Calculated properties

CuAsSe4 (C2/m, no. 12) was studied in GGA-PBEsol, where its shortest Cu nearest-neighbor distance equals 2.495 Å.

In experiments on unstrained Fe3Al (ordered bcc, Fm-3m), the ordered moment is 2.14 μB (for Fe, Fe site with eight Fe neighbours). D03 triiron aluminide (-3.6% [111] uniaxial strain, lateral dimensions fixed) was studied in HISS (remark: doubtful: the cells may be in different spin or electronic states, so their differences needn't come from the stated change), where its density of electronic states g(E) within roughly 0.2 eV on either side of the Fermi level equals 0.327 states/eV per atom, its spin polarization near the Fermi level equals -31.52 %, its largest on-site spin moment equals 2.993 Bohr magnetons, its energy difference ΔE with respect to the unstrained lattice equals -52.16 meV/atom and its uniaxial tensile stress (negative in compression) equals -7.029 GPa.

NbV2Ge6 (C222, no. 21) ((010) biaxial strain, ε = -2.25%) was studied in r²SCAN, where its longest V bond length in the first coordination shell equals 2.859 Å and its perpendicular strain ε⊥ along the (010) normal equals 1.206 %.

Within MACE-MPA-0 (machine-learned potential), Ba2PtCoSb2 (P-6m2, no. 187) is found to have a C44 of 20.83 GPa, a Poisson's ratio νH in the Hill approximation of 0.313, an isotropic aggregate VP of 3.250 km/s, an aggregate shear-wave velocity VS of 1.694 km/s and a θD from the mean sound velocity of 182.1 K.